We ran r2SCAN-D4//ωB97X-D3(BJ) on gaseous CHF2CN (name: difluoroacetonitrile) (remark: this method's mean absolute error is over its lab check's limit) and found that its vertical ionization energy is 13.03 eV.

We ran r2SCAN-D4//ωB97X-D3(BJ) on gaseous InI3 (name: indium triiodide) (remark: not checked against measurements) and found that its vertical ionization energy is 9.02 eV, its adiabatic ionization energy (AIE) is 9.08 eV and its AEA is 2.54 eV.

When gaseous SiF3(O2CH) (name: trifluoro(formato)silane) is calculated with ωB97M-V//ωB97X-D3(BJ) (remark: not checked against measurements), the vertical ionization energy is 11.97 eV, the adiabatic ionization energy (AIE) is 11.27 eV, the AEA is 0.45 eV and the anion VDE is 2.58 eV.

We ran ωB97M-V//ωB97X-D3(BJ) on gaseous ScCp (name: (cyclopentadienyl)scandium) (remark: not checked against measurements) and found that its vertical ionization energy is 5.38 eV, its adiabatic ionization energy (AIE) is 5.33 eV, its EA (vertical) is 0.59 eV, its AEA is 0.66 eV and its anion VDE is 0.67 eV.

We ran PBE0-D3(BJ)//ωB97X-D3(BJ) on gaseous Al(CH2SiMe3)Cl2 (name: dichloro(trimethylsilylmethyl)aluminium) and found that its vertical ionization energy is 9.70 eV.

When gaseous SiMe2(OH)2 (name: dihydroxydimethylsilane) is calculated with ωB97M-V//ωB97X-D3(BJ) (remark: not checked against measurements), the vertical ionization energy is 10.54 eV and the adiabatic ionization energy (AIE) is 9.56 eV.

When gaseous Si(NMe2)(OEt) (name: (dimethylamido)(ethoxo)silicon) is calculated with B2GP-PLYP-D3(BJ)//ωB97X-D3(BJ) (remark: not checked against measurements), the vertical ionization energy is 8.42 eV and the adiabatic ionization energy (AIE) is 7.83 eV.

When gaseous ZrCl3(NHtBu) (name: (tert-butylamido)trichlorozirconium) is calculated with PBE0-D3(BJ)//ωB97X-D3(BJ) (remark: not checked against measurements), the vertical ionization energy is 9.18 eV, the adiabatic ionization energy (AIE) is 8.61 eV, the EA (vertical) is 0.56 eV, the AEA is 0.99 eV and the anion VDE is 1.53 eV.

When gaseous AlMe2(dmp) (name: (3-dimethylaminopropyl)dimethylaluminium) is calculated with ωB97M-V//ωB97X-D3(BJ) (remark: not checked against measurements), the vertical ionization energy is 8.49 eV and the adiabatic ionization energy (AIE) is 7.45 eV.

We ran PBE0-D3(BJ)//ωB97X-D3(BJ) on gaseous AlHMe2 (name: hydridodimethylaluminium (DMAH)) and found that its vertical ionization energy is 9.83 eV and its adiabatic ionization energy (AIE) is 9.07 eV.

When gaseous InCl2(PH3) (name: dichloro(phosphine)indium) is calculated with ωB97M-V//ωB97X-D3(BJ) (remark: not checked against measurements), the vertical ionization energy is 8.11 eV, the adiabatic ionization energy (AIE) is 6.99 eV, the EA (vertical) is 2.09 eV, the AEA is 3.04 eV and the anion VDE is 3.70 eV.

We ran r2SCAN-D4//ωB97X-D3(BJ) on gaseous Hdmae (name: 2-dimethylaminoethanol) (remark: this method's mean absolute error is over its lab check's limit) and found that its vertical ionization energy is 8.44 eV.

When gaseous Ga(SH)3 (name: tris(sulfanyl)gallium) is calculated with r2SCAN-D4//ωB97X-D3(BJ) (remark: not checked against measurements), the vertical ionization energy is 9.32 eV, the adiabatic ionization energy (AIE) is 9.19 eV, the AEA is 1.14 eV and the anion VDE is 2.19 eV.

We ran PBE0-D3(BJ)//ωB97X-D3(BJ) on gaseous Pt(CO)2(CNMe) (name: dicarbonyl(methyl isocyanide)platinum) (remark: not checked against measurements) and found that its vertical ionization energy is 8.27 eV, its adiabatic ionization energy (AIE) is 7.47 eV, its EA (vertical) is 0.50 eV, its AEA is 0.91 eV and its anion VDE is 1.43 eV.

When gaseous InH(OMe)2 (name: hydridodimethoxoindium) is calculated with PBE0-D3(BJ)//ωB97X-D3(BJ) (remark: not checked against measurements), the vertical ionization energy is 9.16 eV, the adiabatic ionization energy (rearranged cation) is 8.11 eV, the AEA is 1.05 eV and the anion VDE is 1.96 eV.

When gaseous As(SH)3 (name: tris(sulfanyl)arsine) is calculated with ωB97M-V//ωB97X-D3(BJ) (remark: not checked against measurements), the vertical ionization energy is 9.00 eV, the adiabatic ionization energy (AIE) is 8.76 eV, the AEA is 0.90 eV and the anion VDE is 2.78 eV.